r2SCAN gives Mn6CoIr (space group Amm2, No. 38) a plasma frequency of 2.61 eV, a rms Fermi velocity of 2.78 ×10⁵ m/s, a resistivity times mean free path of 21.7 ×10⁻¹⁶ Ω m², a lowest plasma frequency of 2.00 eV, a highest plasma frequency of 3.40 eV and a resistivity times mean free path along best axis of 13.9 ×10⁻¹⁶ Ω m².

r2SCAN gives LaTaSn (space group P4/nmm, No. 129) a plasma frequency of 3.19 eV, a rms Fermi velocity of 5.30 ×10⁵ m/s, a resistivity times mean free path of 27.3 ×10⁻¹⁶ Ω m², a lowest plasma frequency of 1.55 eV, a highest plasma frequency of 3.76 eV and a resistivity times mean free path along best axis of 20.2 ×10⁻¹⁶ Ω m².

r2SCAN gives Ca3Zn2P4 (space group C2/m, No. 12) a plasma frequency of 0.74 eV, a rms Fermi velocity of 2.67 ×10⁵ m/s, a resistivity times mean free path of 261 ×10⁻¹⁶ Ω m², a lowest plasma frequency of 0.29 eV, a highest plasma frequency of 0.91 eV and a resistivity times mean free path along best axis of 174 ×10⁻¹⁶ Ω m².

r2SCAN gives Ba3Pt8Sn (space group R3m) a plasma frequency of 3.03 eV, a rms Fermi velocity of 3.73 ×10⁵ m/s, a resistivity times mean free path of 22.2 ×10⁻¹⁶ Ω m², a lowest plasma frequency of 2.58 eV, a highest plasma frequency of 3.23 eV and a resistivity times mean free path along best axis of 19.7 ×10⁻¹⁶ Ω m².

r2SCAN predicts that NiZn2 (space group Pnma, No. 62) has a plasma frequency of 5.70 eV, a rms Fermi velocity of 7.30 ×10⁵ m/s, a resistivity times mean free path of 11.5 ×10⁻¹⁶ Ω m², a lowest plasma frequency of 4.38 eV, a highest plasma frequency of 7.16 eV and a resistivity times mean free path along best axis of 7.59 ×10⁻¹⁶ Ω m².

r2SCAN predicts that TaMnRuAl (space group P4mm, No. 99) has a plasma frequency of 2.61 eV, a rms Fermi velocity of 3.01 ×10⁵ m/s, a resistivity times mean free path of 23.1 ×10⁻¹⁶ Ω m², a lowest plasma frequency of 1.40 eV, a highest plasma frequency of 3.05 eV and a resistivity times mean free path along best axis of 17.3 ×10⁻¹⁶ Ω m².

r2SCAN gives DyCuIn (space group P-62m, No. 189) a plasma frequency of 3.63 eV, a rms Fermi velocity of 5.32 ×10⁵ m/s, a resistivity times mean free path of 20.4 ×10⁻¹⁶ Ω m², a lowest plasma frequency of 2.43 eV, a highest plasma frequency of 5.27 eV and a resistivity times mean free path along best axis of 10.3 ×10⁻¹⁶ Ω m².

r2SCAN gives Mg4Ag3Zn2 (space group C2/m, No. 12) a plasma frequency of 7.48 eV, a rms Fermi velocity of 12.1 ×10⁵ m/s, a resistivity times mean free path of 10.9 ×10⁻¹⁶ Ω m², a lowest plasma frequency of 7.20 eV, a highest plasma frequency of 7.64 eV and a resistivity times mean free path along best axis of 10.5 ×10⁻¹⁶ Ω m².